Task: estimate the r²SCAN result for an In atom (bonded to 5 O; 3.96 Å from the defect) at an O vacancy holding one H (charge -1; as H on metal; the missing O was bonded to 1 In, 1 Ga and 1 Zn; nearest metals In at 1.5 Å, Ga at 1.7 Å, Zn at 1.9 Å, Zn at 3.4 Å and Zn at 3.4 Å) in amorphous InGaZnO4 with a low mass density of 5.24 g cm⁻³ (remark: not checked against measurements; a learned potential made the glass; metals trap two of the electrons, and in HSE06 such forms are almost never as stable as charge +1; without the cell's charged background, about 0.2 eV higher per unit of positive charge; with the core hole its sign may differ).
Answer: initial-state indium 1s core-electron binding energy minus its mean value in the film without defects -0.43 eV and defect-induced initial-state shift in the In 1s binding energy of the same atom 0.04 eV